[rev-vdW-DF2] HI adsorbed on Ir(111) precovered with 1.9 hfac per nm², 1.61 nm² cell, hfac: hexafluoroacetylacetonate: net Bader charge of the adsorbate = 0.32 e, Δφ on adsorption = -0.45 eV, harmonic ν_max of the adsorbate = 2056 cm⁻¹